DFT results

| crystal | symmetry | theory | result | lab value |
|---|---|---|---|---|
| CrNb5O6 | I4/mmm | r²SCAN | ΔE_f -2.13 eV atom⁻¹ | - |
| Sr2HfZn | P4/mmm | r²SCAN | mass density 4.82 g/cc; energy above the convex hull of competing phases 18 meV/atom; cohesion energy 2.97 eV atom⁻¹; total density of states (TDOS) at E_F 0.55 per eV per atom | - |
| NbRuIn2Sn3 | Cmce | r²SCAN | ΔE_f -0.03 eV atom⁻¹ | - |
| Zn4MnO5 | R3m | r2SCAN+U | cell volume per atom 12.1 Å³ per atom | - |
| Cd2BeTe3 | P6_1 | r2SCAN+rVV10 | cell volume per atom 29.9 Å³ per atom | - |
| triplite lithium iron fluorosulphate | - | r2SCAN+U | mass density 3.32 g/cc; energy above the convex hull of competing phases 9 meV/atom | LiFe(SO4)F (triclinic, P-1): density 3.23 g/cm³ |
| YCoB2O6 | P2_12_12_1 | r2SCAN+U | calculated E_g (direct) 3.05 eV | - |
| MnGa2Al | P-1 | r²SCAN | bulk modulus B_0 74 GPa | - |
| zinc blende gallium(III) arsenide | - | derived from AFQMC on cohesion (with the RPA's size correction) | correlation energy contribution to cohesion 1.65 eV atom⁻¹ | - |
| La2PNSe4 | P2_1/c | r2SCAN+rVV10 | mass density 5.16 g/cc; energy above the convex hull of competing phases 161 meV/atom; cohesion energy 4.92 eV atom⁻¹ | - |
| La4Cu4O9 | Pm | r2SCAN+U | magnetic moment per atom 0.00 μB per atom | - |
| CsIBr2 (cesium dibromoiodate(I)) | Pnma | HSE | calculated E_g (direct) 3.17 eV | - |